Computed values

DFT-PBE gives a (11-20) slab of In3PAs2 (P3m1, trigonal) (thickness t = 6.5 Å) an E_vac − E_CBM of 4.4 eV.

DFT-PBE predicts that a (11-20) slab of CsRbI2 (R-3m, rhombohedral) (thickness t = 13.5 Å) has an E_vac − E_CBM of 1.8 eV.

HSE06@PBE predicts that a sheet of YCl3 (C2/m) (2 layers) has an E_vac − E_CBM of 2.8 eV.

DFT-PBEsol gives a (001) slab of YGaO3 (C2/m, monoclinic) (thickness t = 6.0 Å) an E_vac − E_CBM of 4.2 eV.